At the r2SCAN+rVV10 level, SnY3Se2 [No. 15] shows a plasma frequency of 3.61 eV, a rms Fermi velocity of 6.96 ×10⁵ m/s, a resistivity times mean free path of 26.8 ×10⁻¹⁶ Ω m², a lowest plasma frequency of 3.30 eV, a highest plasma frequency of 3.76 eV and a resistivity times mean free path along best axis of 24.4 ×10⁻¹⁶ Ω m².
According to r2SCAN meta-GGA, ZnAg2MgY4 [No. 166] has a plasma frequency of 3.78 eV, a rms Fermi velocity of 4.02 ×10⁵ m/s, a resistivity times mean free path of 14.6 ×10⁻¹⁶ Ω m², a lowest plasma frequency of 3.73 eV, a highest plasma frequency of 3.89 eV and a resistivity times mean free path along best axis of 14.3 ×10⁻¹⁶ Ω m².
At the r2SCAN meta-GGA level, Ta4AlC3 [P63/mmc] shows a plasma frequency of 3.56 eV, a rms Fermi velocity of 4.20 ×10⁵ m/s, a resistivity times mean free path of 17.6 ×10⁻¹⁶ Ω m², a lowest plasma frequency of 3.19 eV, a highest plasma frequency of 3.73 eV and a resistivity times mean free path along best axis of 16.0 ×10⁻¹⁶ Ω m².
At the r2SCAN meta-GGA level, RuTa4C2 [No. 63] shows a plasma frequency of 3.92 eV, a rms Fermi velocity of 4.36 ×10⁵ m/s, a resistivity times mean free path of 14.9 ×10⁻¹⁶ Ω m², a lowest plasma frequency of 3.29 eV, a highest plasma frequency of 4.37 eV and a resistivity times mean free path along best axis of 12.5 ×10⁻¹⁶ Ω m².
According to r2SCAN meta-GGA, GaZnBaGe2 [No. 119] has a plasma frequency of 4.25 eV, a rms Fermi velocity of 8.79 ×10⁵ m/s, a resistivity times mean free path of 25.2 ×10⁻¹⁶ Ω m², a lowest plasma frequency of 2.04 eV, a highest plasma frequency of 5.01 eV and a resistivity times mean free path along best axis of 18.7 ×10⁻¹⁶ Ω m².
According to r2SCAN meta-GGA, BiGaMg14 [No. 38] has a plasma frequency of 4.95 eV, a rms Fermi velocity of 7.67 ×10⁵ m/s, a resistivity times mean free path of 16.3 ×10⁻¹⁶ Ω m², a lowest plasma frequency of 4.85 eV, a highest plasma frequency of 5.02 eV and a resistivity times mean free path along best axis of 15.9 ×10⁻¹⁶ Ω m².
At the r2SCAN meta-GGA level, AlCr4V5 [No. 123] shows a plasma frequency of 3.35 eV, a rms Fermi velocity of 2.63 ×10⁵ m/s, a resistivity times mean free path of 13.1 ×10⁻¹⁶ Ω m², a lowest plasma frequency of 1.05 eV, a highest plasma frequency of 4.03 eV and a resistivity times mean free path along best axis of 9.12 ×10⁻¹⁶ Ω m².
At the r2SCAN meta-GGA level, Ga2AuNb3 [No. 65] shows a plasma frequency of 4.79 eV, a rms Fermi velocity of 6.47 ×10⁵ m/s, a resistivity times mean free path of 14.8 ×10⁻¹⁶ Ω m², a lowest plasma frequency of 3.06 eV, a highest plasma frequency of 5.75 eV and a resistivity times mean free path along best axis of 11.1 ×10⁻¹⁶ Ω m².
According to r2SCAN meta-GGA, cubic Laves phase SrPd2 [Fd-3m] has a plasma frequency of 2.76 eV, a rms Fermi velocity of 4.39 ×10⁵ m/s and a resistivity times mean free path of 31.8 ×10⁻¹⁶ Ω m².
At the r2SCAN meta-GGA level, Fe2Ti3Hf2 [No. 12] shows a plasma frequency of 2.40 eV, a rms Fermi velocity of 1.97 ×10⁵ m/s, a resistivity times mean free path of 18.7 ×10⁻¹⁶ Ω m², a lowest plasma frequency of 1.68 eV, a highest plasma frequency of 3.34 eV and a resistivity times mean free path along best axis of 10.5 ×10⁻¹⁶ Ω m².
According to r2SCAN meta-GGA, FeY3Sr [No. 221] has a plasma frequency of 2.94 eV, a rms Fermi velocity of 3.85 ×10⁵ m/s, a resistivity times mean free path of 22.6 ×10⁻¹⁶ Ω m² and a spin polarisation of current of 20 %.
At the r2SCAN meta-GGA level, CaGaP [Pnma] shows a plasma frequency of 1.00 eV, a rms Fermi velocity of 4.20 ×10⁵ m/s, a resistivity times mean free path of 224 ×10⁻¹⁶ Ω m², a lowest plasma frequency of 0.76 eV, a highest plasma frequency of 1.36 eV and a resistivity times mean free path along best axis of 131 ×10⁻¹⁶ Ω m².
At the r2SCAN meta-GGA level, AlMn3 [No. 139] shows a plasma frequency of 3.18 eV, a rms Fermi velocity of 3.10 ×10⁵ m/s, a resistivity times mean free path of 16.3 ×10⁻¹⁶ Ω m², a lowest plasma frequency of 2.94 eV, a highest plasma frequency of 3.62 eV and a resistivity times mean free path along best axis of 15.8 ×10⁻¹⁶ Ω m².
According to r2SCAN meta-GGA, Ni2Mn3Y [No. 65] has a plasma frequency of 2.63 eV, a rms Fermi velocity of 2.65 ×10⁵ m/s, a resistivity times mean free path of 21.1 ×10⁻¹⁶ Ω m², a lowest plasma frequency of 2.24 eV, a highest plasma frequency of 3.18 eV and a resistivity times mean free path along best axis of 14.9 ×10⁻¹⁶ Ω m².
According to r2SCAN meta-GGA, Sc3Rh7P4 [C2/m] has a plasma frequency of 2.88 eV, a rms Fermi velocity of 2.92 ×10⁵ m/s, a resistivity times mean free path of 19.1 ×10⁻¹⁶ Ω m², a lowest plasma frequency of 2.34 eV, a highest plasma frequency of 3.41 eV and a resistivity times mean free path along best axis of 14.6 ×10⁻¹⁶ Ω m².
According to r2SCAN meta-GGA, Sr2CuAu6Al [C2/m] has a plasma frequency of 4.13 eV, a rms Fermi velocity of 6.57 ×10⁵ m/s, a resistivity times mean free path of 20.0 ×10⁻¹⁶ Ω m², a lowest plasma frequency of 3.42 eV, a highest plasma frequency of 4.49 eV and a resistivity times mean free path along best axis of 17.4 ×10⁻¹⁶ Ω m².